Computed values

r2SCAN+rVV10 with HSE06 band edges gives a BaO<sub>2</sub> (001) (I4/mmm)/BP (110) (F-43m) junction a hole barrier from BaO<sub>2</sub> into BP of -0.0910 eV and an electron barrier from BP into BaO<sub>2</sub> of 1.82 eV.
r2SCAN+rVV10 with HSE06 band edges predicts that a ThSe<sub>2</sub> (100) (Pnma)/BaSnO<sub>3</sub> (100) (Pm-3m) junction has a hole barrier from ThSe<sub>2</sub> into BaSnO<sub>3</sub> of 2.21 eV and an electron barrier from BaSnO<sub>3</sub> into ThSe<sub>2</sub> of 0.679 eV.
r2SCAN+rVV10 with HSE06 band edges predicts that a MgS (100) (Fm-3m)/CaZnF<sub>4</sub> (001) (I4<sub>1</sub>/a) junction has a hole barrier from MgS into CaZnF<sub>4</sub> of 3.39 eV and an electron barrier from CaZnF<sub>4</sub> into MgS of -0.601 eV.
r2SCAN+rVV10 with HSE06 band edges predicts that P42/nmc HfO2(001) on I41/a HfGeO4(001) has a hole barrier from HfO<sub>2</sub> into HfGeO<sub>4</sub> of 0.269 eV and an electron barrier from HfGeO<sub>4</sub> into HfO<sub>2</sub> of 0.331 eV.
r2SCAN+rVV10 with HSE06 band edges gives an YOF (0001) (R-3m)/NaYS<sub>2</sub> (10-11) (R-3m) junction, coincidence cell 3 a hole barrier from YOF into NaYS<sub>2</sub> of -2.44 eV and an electron barrier from NaYS<sub>2</sub> into YOF of 1.04 eV.
r2SCAN+rVV10 with HSE06 band edges predicts that a MnTe (10-12) (P6<sub>3</sub>/mmc)/Si (110) (Fd-3m) junction has a hole barrier from MnTe into Si of 0.0973 eV and an electron barrier from Si into MnTe of 0.0466 eV.
r2SCAN+rVV10 with HSE06 band edges gives a RbAgO (100) (I4/mmm)/MoSe<sub>2</sub> (0001) (P6<sub>3</sub>/mmc) junction a hole barrier from RbAgO into MoSe<sub>2</sub> of 0.322 eV and an electron barrier from MoSe<sub>2</sub> into RbAgO of 1.80 eV.
r2SCAN+rVV10 with HSE06 band edges predicts that a NdS<sub>2</sub> (100) (P2<sub>1</sub>/c)/MgSe (100) (Fm-3m) junction (remark: 4f levels left out) has a hole barrier from NdS<sub>2</sub> into MgSe of -0.169 eV and an electron barrier from MgSe into NdS<sub>2</sub> of -1.69 eV.
r2SCAN+rVV10 with HSE06 band edges gives a PbSe (111) (Fm-3m)/Si<sub>3</sub>N<sub>4</sub> (10-10) (P31c) junction a hole barrier from PbSe into Si<sub>3</sub>N<sub>4</sub> of 1.33 eV and an electron barrier from Si<sub>3</sub>N<sub>4</sub> into PbSe of -4.50 eV.
r2SCAN+rVV10 with HSE06 band edges predicts that a ScVO<sub>4</sub> (101) (I4<sub>1</sub>/amd)/AlAs (110) (F-43m) junction has a hole barrier from ScVO<sub>4</sub> into AlAs of -3.31 eV and an electron barrier from AlAs into ScVO<sub>4</sub> of -1.15 eV.
r2SCAN+rVV10 with HSE06 band edges gives a LaNbO<sub>4</sub> (22-1) (C2/c)/YOF (01-12) (R-3m) junction, coincidence cell 2 a hole barrier from LaNbO<sub>4</sub> into YOF of 0.167 eV and an electron barrier from YOF into LaNbO<sub>4</sub> of -1.23 eV.
r2SCAN+rVV10 with HSE06 band edges predicts that Pnma Ca3SiO(001) on Fd-3m Si(110), fit 2 has a hole barrier from Ca<sub>3</sub>SiO into Si of 0.812 eV and an electron barrier from Si into Ca<sub>3</sub>SiO of 0.249 eV.
r2SCAN+rVV10 with HSE06 band edges gives a CaO<sub>2</sub>H<sub>2</sub> (0001) (P-3m1)/ZnO (0001)A (P6<sub>3</sub>mc) junction, coincidence cell 2 a hole barrier from CaO<sub>2</sub>H<sub>2</sub> into ZnO of -1.45 eV and an electron barrier from ZnO into CaO<sub>2</sub>H<sub>2</sub> of 2.17 eV.
r2SCAN+rVV10 with HSE06 band edges gives a CdTe (110) (F-43m)/AlGaAs<sub>2</sub> (112) (P-4m2) [zincblende (110)] junction a hole barrier from CdTe into AlGaAs<sub>2</sub> of -0.193 eV and an electron barrier from AlGaAs<sub>2</sub> into CdTe of -0.651 eV.
r2SCAN+rVV10 with HSE06 band edges gives a BaO (100) (Fm-3m)/Ba<sub>2</sub>CaWO<sub>6</sub> (110) (I4/m) junction a hole barrier from BaO into Ba<sub>2</sub>CaWO<sub>6</sub> of 1.28 eV and an electron barrier from Ba<sub>2</sub>CaWO<sub>6</sub> into BaO of 0.262 eV.
r2SCAN+rVV10 with HSE06 band edges gives a Si<sub>3</sub>Ge (112) (P-4m2) [diamond structure (110)]/SiGe (110) (F-43m) junction a hole barrier from Si<sub>3</sub>Ge into SiGe of -0.209 eV and an electron barrier from SiGe into Si<sub>3</sub>Ge of -0.392 eV.
r2SCAN+rVV10 with HSE06 band edges predicts that a CaO (100) (Fm-3m)/P (010) (Cmce) junction has a hole barrier from CaO into P of -0.937 eV and an electron barrier from P into CaO of 3.98 eV.
r2SCAN+rVV10 with HSE06 band edges gives I4/mmm Ba4As2O(101) on P-3m1 BaMg2As2(0001) a hole barrier from Ba<sub>4</sub>As<sub>2</sub>O into BaMg<sub>2</sub>As<sub>2</sub> of 0.512 eV and an electron barrier from BaMg<sub>2</sub>As<sub>2</sub> into Ba<sub>4</sub>As<sub>2</sub>O of 0.0714 eV.
r2SCAN+rVV10 with HSE06 band edges predicts that a Xe (100) (Fm-3m)/BaTiO<sub>3</sub> (11-20) (R3m) junction has a hole barrier from Xe into BaTiO<sub>3</sub> of -1.18 eV and an electron barrier from BaTiO<sub>3</sub> into Xe of 2.12 eV.
r2SCAN+rVV10 with HSE06 band edges predicts that a RbI (100) (Fm-3m)/BaSnO<sub>3</sub> (100) (Pm-3m) junction has a hole barrier from RbI into BaSnO<sub>3</sub> of 0.610 eV and an electron barrier from BaSnO<sub>3</sub> into RbI of 2.63 eV.
r2SCAN+rVV10 with HSE06 band edges gives a TlBiS<sub>2</sub> (10-11) (R-3m)/Rb<sub>2</sub>HgO<sub>2</sub> (101) (I4/mmm) junction a hole barrier from TlBiS<sub>2</sub> into Rb<sub>2</sub>HgO<sub>2</sub> of 1.85 eV and an electron barrier from Rb<sub>2</sub>HgO<sub>2</sub> into TlBiS<sub>2</sub> of -1.15 eV.
r2SCAN+rVV10 with HSE06 band edges predicts that a LaInO<sub>3</sub> (001) (Pnma)/Ge (110) (Fd-3m) junction, coincidence cell 2 has a hole barrier from LaInO<sub>3</sub> into Ge of -2.69 eV and an electron barrier from Ge into LaInO<sub>3</sub> of 0.986 eV.
r2SCAN+rVV10 with HSE06 band edges gives an AlGaAs<sub>2</sub> (112) (P-4m2) [zincblende (110)]/InBr (110) (Cmcm) junction a hole barrier from AlGaAs<sub>2</sub> into InBr of 0.0407 eV and an electron barrier from InBr into AlGaAs<sub>2</sub> of 0.485 eV.
r2SCAN+rVV10 with HSE06 band edges gives 4H SiC(11-20) on Pnma Sr2Sn(100) a hole barrier from SiC into Sr<sub>2</sub>Sn of -1.91 eV and an electron barrier from Sr<sub>2</sub>Sn into SiC of 0.706 eV.
r2SCAN+rVV10 with HSE06 band edges predicts that Pnma GeS(100) on P63mc BeO(10-10) has a hole barrier from GeS into BeO of 3.87 eV and an electron barrier from BeO into GeS of -4.03 eV.
r2SCAN+rVV10 with HSE06 band edges predicts that an Y<sub>6</sub>WO<sub>12</sub> (01-12) (R-3)/AgInO<sub>2</sub> (01-12) (R-3m) junction has a hole barrier from Y<sub>6</sub>WO<sub>12</sub> into AgInO<sub>2</sub> of -1.01 eV and an electron barrier from AgInO<sub>2</sub> into Y<sub>6</sub>WO<sub>12</sub> of 1.79 eV.
r2SCAN+rVV10 with HSE06 band edges gives a CuBr (110) (F-43m)/MoSe<sub>2</sub> (0001) (P6<sub>3</sub>/mmc) junction a hole barrier from CuBr into MoSe<sub>2</sub> of 0.0708 eV and an electron barrier from MoSe<sub>2</sub> into CuBr of 0.857 eV.
r2SCAN+rVV10 with HSE06 band edges gives an OsSb<sub>2</sub> (010) (Pnnm)/Cu<sub>2</sub>O (110) (Pn-3m) junction a hole barrier from OsSb<sub>2</sub> into Cu<sub>2</sub>O of 0.256 eV and an electron barrier from Cu<sub>2</sub>O into OsSb<sub>2</sub> of -0.811 eV.
r2SCAN+rVV10 with HSE06 band edges gives a La<sub>2</sub>O<sub>3</sub> (01-11) (P-3m1)/AgAlTe<sub>2</sub> (110) (I-42d) junction a hole barrier from La<sub>2</sub>O<sub>3</sub> into AgAlTe<sub>2</sub> of -2.30 eV and an electron barrier from AgAlTe<sub>2</sub> into La<sub>2</sub>O<sub>3</sub> of 1.01 eV.
r2SCAN+rVV10 with HSE06 band edges gives R3m RbIO3(11-20) on P63/mmc MoSe2(0001) a hole barrier from RbIO<sub>3</sub> into MoSe<sub>2</sub> of -1.01 eV and an electron barrier from MoSe<sub>2</sub> into RbIO<sub>3</sub> of 1.17 eV.
r2SCAN+rVV10 with HSE06 band edges predicts that Fm-3m LiBr(110) on Pmc21 AlGaN2(100) [wurtzite (11-20)] has a hole barrier from LiBr into AlGaN<sub>2</sub> of -1.04 eV and an electron barrier from AlGaN<sub>2</sub> into LiBr of 0.701 eV.
r2SCAN+rVV10 with HSE06 band edges gives a C (111) (Fd-3m)/La<sub>2</sub>O<sub>3</sub> (0001) (P-3m1) junction a hole barrier from C into La<sub>2</sub>O<sub>3</sub> of 2.53 eV and an electron barrier from La<sub>2</sub>O<sub>3</sub> into C of 2.56 eV.